We ran HSE06 with spin-orbit coupling, on the junction's k-mesh on ordered Bi2Se1.5S1.5 (Pmc2_1) and found that its computed energy gap Eg of the crystal forming the junction (spin-orbit interaction included) is 1.11 eV.

We ran DFT-r2SCAN on Ta5Ge3 (I4/mcm) and found that its volume per atom is 16.5 Å³/atom.

When Cu4Al4Si7P12Se4 (P-4) is calculated with DFT-HSE06, the computed band gap is 1.79 eV.

When ordered Sc0.25Al0.75N (Amm2) is calculated with DD-RSH-CAM, the computed band gap is 4.92 eV.

We ran DFT-r2SCAN on Cu2ZnTiTe4 (P-42m) (temperature: 300) and found that its κL,c(300 K) from DFT (r2SCAN) + phonon BTE is 5.03 W/(m K).

We ran DFT-r2SCAN on Na4Ba4CaCd3Ga4Se16 (I-4) and found that its magnetization M is 0.00 μ_B/atom.

We ran DFT-r2SCAN on a (01-12) slab of ScNb2N2H (P-3m1) and found that its γ_surf is 2.12 J/m2.

When Ba2LaFeO6 (Fm-3m) is calculated with r2SCAN+U, the modulus of elasticity in shear is 59 GPa and the modulus of elasticity is 155 GPa.